formula, space group, functional, total DOS at the Fermi energy calculated with SOC [per eV per atom]
PtAg4, No. 166, r²SCAN, 0.32